First-principles data

At the PBEsol ΔSCF on r2SCAN+rVV10 geometries level, a C atom (bonded to H and 2 C, and to Hf of the surface) of intact adsorbed MgCp2 on monoclinic HfO$_{2}$($\bar{1}$11) fluorinated to 18.3 F atoms/nm² (coverage 0.76 per nm²) (remark: its lab check passed, but had no case like this; the surface is metastable, as it has a lower form; partly dissociated, with a bond stretched by over 18%; a bond of the surface opens) shows a BE(C 1s) relative to E$_{vac}$ of the surface prior to adsorption (single-line experimental calibration) of 291.25 eV. At the PBEsol ΔSCF on r2SCAN+rVV10 geometries level, a C atom (in C14H17Ru; bonded to H and 2 C, and to 2 Ta of the surface) of reacted Ru(EtCp)2 (split into C14H17Ru (on Ta) and H (on Ta)) on bare Ta(110) (coverage 0.81 per nm²) (remark: its lab check passed, but had no case like this; other products may be lower) shows a C 1s core-level binding energy relative to E$_{F}$ (calibrated against one experimental peak) of 284.49 eV. At the RPBE ΔSCF on r2SCAN+rVV10 geometries level, a C atom (bonded to H, 2 C and Ru; one of 5 alike) of intact adsorbed RuCpEt(CO)2 on clean Cu(111) (coverage 1.14 per nm²) (remark: its lab check passed, but had no case like this; a charge-transfer final state, so the main line may lie higher) shows a C 1s core-level binding energy relative to E$_{F}$ (calibrated against one experimental peak) of 285.24 eV. At the PBEsol ΔSCF on r2SCAN+rVV10 geometries level, a C atom (in a molecule with no bond to the surface; bonded to 3 H and N; one of 4 alike) of intact adsorbed Mo(NtBu)2(NMe2)2 on silylated SiO$_{2}$ (α-cristobalite, (101) face) with 2.4 –OSi(CH₃)₃ and 2.4 residual OH per nm² (coverage 0.61 per nm²) (remark: its lab check passed, but had no case like this; one of several forms of this termination) shows a BE(C 1s) relative to E$_{vac}$ of the surface prior to adsorption (single-line experimental calibration) of 289.85 eV. At the RPBE ΔSCF on r2SCAN+rVV10 geometries level, a C atom (bonded to H, 2 C and Ru; one of 5 alike) of intact adsorbed RuCpEt(CO)2 on clean W(110) (coverage 0.88 per nm²) (remark: its lab check passed, but had no case like this; a charge-transfer final state, so the main line may lie higher) shows a C 1s core-level binding energy relative to E$_{F}$ (calibrated against one experimental peak) of 284.90 eV. At the HSE06 ΔSCF on r2SCAN+rVV10 geometries level, a C atom (bonded to 3 H and O; one of 4 alike) of intact adsorbed Ti(OMe)4 on (0001) surface of β-Si$_{3}$N$_{4}$ with NH$_{2}$ and NH coverages of 6.0 and 6.0 nm⁻² (coverage 0.67 per nm²) (remark: its lab check passed, but had no case like this) shows a BE(C 1s) relative to E$_{vac}$ of the surface prior to adsorption (single-line experimental calibration) of 290.66 eV. According to HSE06 ΔSCF on r2SCAN+rVV10 geometries, a C atom (bonded to 3 C and Hf; one of 2 alike) of intact adsorbed Hf(MeCp)2Me(OMe) on hydroxylated monoclinic ZrO2(-111), with 4.5 bridging OH per nm² (coverage 0.75 per nm²) (remark: its lab check passed, but had no case like this) has a BE(C 1s) relative to E$_{vac}$ of the surface prior to adsorption (single-line experimental calibration) of 289.43 eV. According to r2SCAN ΔSCF on r2SCAN+rVV10 geometries, a C atom (in C5H2F6O2; bonded to O and 2 C, and to Si of the surface) of reacted hexafluoroacetylacetone (enol) (inserted into a surface Si-Si bond) on dimerized Si(100) (2×1) with a monolayer of F, one on each dimer atom (coverage 0.85 per nm²) (remark: its lab check passed, but had no case like this; other products may be lower) has a BE(C 1s) relative to E$_{vac}$ of the surface prior to adsorption (single-line experimental calibration) of 292.81 eV.